DFT results

Formula & Symmetry & Case & Theory & Remark & Result \\
\hline
amorphous InGaZnO$_{4}$ & - & H atom (neighbours In at 1.80 Å (which has 4 O), In at 2.30 Å (5 O); nearest O at 2.65 and 2.77 Å) at an O vacancy holding one H (charge 0; as H on metal; the missing O was bonded to 3 In; nearest metals In at 2.0 Å, In at 2.2 Å, In at 2.3 Å, Zn at 3.1 Å and In at 3.1 Å) & HSE06 on r²SCAN geometries & a learned potential made the glass; the structure isn't a minimum in HSE06; it may ionize in a larger cell; this form is never the stable one in HSE06 & local s spin magnetization inside the PAW sphere 0.018 electrons \\
In-Ga-Zn oxide (amorphous, 3:2:1 metal atomic ratio) & - & In atom (bonded to 5 O at 2.08 to 2.18 Å), non-defective cell, melt-quench realization 6 & LAK on r²SCAN geometries & such values missed their lab check, which had only other elements; a learned potential made the glass & ¹¹⁵In C_Q -93 MHz \\
amorphous In-Ga-O with In:Ga = 1:1 & - & Ga atom (bonded to 4 O at 1.84 to 1.89 Å), non-defective cell, melt-quench realization 6 & r²SCAN with semicore states & such values missed their lab check; a learned potential made the glass & C_Q (e²qQ/h) of ⁷¹Ga 18.9 MHz \\
monoclinic HfO$_{2}$ & P2$_{1}$/c & defect pair of Ba replacing Hf and an O-site vacancy, charge +1, spin 1/2, on the O site with 3 Hf at a mean 2.08 Å, about C1 symmetry, nucleus: Hf with 7 O at 2.05 to 2.19 Å, 2.07 Å from the atom with the most spin & HSE & this charge is never the stable one; the isotropic part lacks core polarization & principal component of A(¹⁷⁷Hf) with the smallest absolute value -24.2 MHz; ¹⁷⁷Hf A-tensor eigenvalue of intermediate magnitude -25.8 MHz; ¹⁷⁷Hf principal hyperfine coupling constant (largest in magnitude) -26.6 MHz \\
H at an interstitial site in amorphous Sn-Zn oxide (Sn:Zn = 1:1 at. ratio) & - & 155-atom supercell, sample 6 & HISS & a learned potential made the glass; not checked against measurements & charge transition level ε(+1/-1) below the CBM using the lowest-energy site of each charge state (-1 state restricted to the hydride) -0.68 eV; E$_{C}$ − ε(+1/-1) with each charge state at its lowest-energy site -0.64 eV \\
S-substituted N dangling bond (two Si neighbours) near the Si$_{3}$N$_{4}$/Si(001) interface & - & in the amorphous Si$_{3}$N$_{4}$, 0.4 Å away from interface 1 & HSE & one site in one model; its depth differs with its charge & total spin moment in charge state 0 0.00 μ_B; shortest interatomic distance from the S atom to a bonded neighbour, Si, charge state 0 2.028 angstrom; partial charge of the sulfur atom from intrinsic atomic orbitals, charge state 0 -0.41 e \\
amorphous Al2O3 on amorphous InGaZn4O7 & - & added In atom (bonded to 5 O at 2.02 to 2.32 Å; 2.1 Å into the amorphous Al2O3 from the interface) at In on Al's site (charge 0; 2.1 Å into the amorphous Al2O3 from the interface) in a stack & PBEsol ΔSCF on HSE06 geometries & atoms' shifts narrowly missed their lab check; one small model of the interface; includes this model's interface dipole & In 3d binding energy shift relative to the average inside the defect-free amorphous InGaZn$_{4}$O$_{7}$ 0.36 eV; initial-state In 3d CLS vs. the mean line of the defect-free a-InGaZn$_{4}$O$_{7}$ interior 0.06 eV; In 3d CLS, screening part (ref. mean line inside defect-free a-InGaZn$_{4}$O$_{7}$) 0.30 eV \\
wurtzite GaN & - & defect pair of P replacing N and H in an interstitial position, overall spin moment 1 μB when the defect charge is 0, 0 μB when it is -1, metastable arrangement when it is -1 & HISS & one charge is never the lowest (negative U); this method missed its lab check & trap level E$_{t}$ − E$_{v}$ (0/-1) 2.75 eV; trap depth E$_{c}$ − E$_{t}$ (0/-1) 1.31 eV \\